intermetallic HfNiIrAl (100) (No. 216), top layer HfAl, then NiIr by r2SCAN → electron work function 3.84 eV
silver zinc indium selenide (AgZnInSe3) (No. 8), Al(Zn) center by DD-RSH-CAM → charge-state transition level (0/+) referenced to the VBM 1.33 eV, charge-state transition level (0/+) under the CBM 0.01 eV